DFT results

Cd₂SeTe (Cm), As(Te) (site 3 of 4), As doping level: 25%
functional: rev-vdW-DF2
calculated energy of the lowest unoccupied state relative to the highest occupied state: 0.000 eV